DFT results

FeNbO4 (iron(III) niobate) (C2/m)
functional: r²SCAN+U
magnetic moment per atom: 0.0 μB/atom

ThCu2Sn2 (P4/nmm)
functional: r²SCAN+rVV10
magnetic moment per atom: 0.0 μB/atom

KIr2P2 (I4/mmm)
functional: r2SCAN meta-GGA
magnetic moment per atom: 0.0 μB/atom

O2 Sc2 Se1 (I4/mmm)
functional: r²SCAN+rVV10
magnetic moment per atom: 0.0 μB/atom